First-principles data

Ag₂HgSiS₄ (space group Pmn2₁, orthorhombic), (001) in-plane biaxial strain of -3% | HSE06 | longest Si bond length in the first coordination shell: 2.125 Å | strain perpendicular to the (001) plane: 2.536 %
SnSTe (space group R3̄m, rhombohedral) | rVV10 | D(E) averaged from about 0.2 eV below to about 0.2 eV above E_F: 0.476 states/eV per atom | energy relative to the P2/m phase: 37.73 meV atom⁻¹
LaCN2F (space group Cmcm) | SevenNet-0 (machine-learned potential) | G_H: 34.58 GPa | aggregate Young's modulus Y (VRH): 92.44 GPa | Poisson's ratio ν_H in the Hill approximation: 0.337 | isotropic aggregate V_P: 5.364 km/s | v_t (polycrystal): 2.662 km/s | Debye temperature from elastic constants: 373.8 K
MnCo₂Pt₈ (space group C2/m, monoclinic) | PBEsol | D(E) averaged from about 0.4 eV below to about 0.4 eV above E_F: 1.148 states/eV per atom | spin polarization near the Fermi level: -16.24 % | maximum site-projected spin moment: 3.537 μ_B